* α-tellurium dioxide, substitutional Mo on the Te site (MoTe): DFT (r2SCAN) Mo–O nearest-neighbour bond length for charge -2 1.92 angstrom, off-centre displacement of the Mo atom at charge -2 0.23 angstrom
* magnesium aluminate spinel, substitutional Mo on the Al site (MoAl): hybrid DFT (HSE06) Mo–O nearest-neighbour bond length for charge 0 2.08 angstrom, off-centre displacement of the Mo atom at charge 0 0.00 angstrom, Mo–O nearest-neighbour bond length for charge -1 2.12 angstrom, off-centre displacement of the Mo atom at charge -1 0.00 angstrom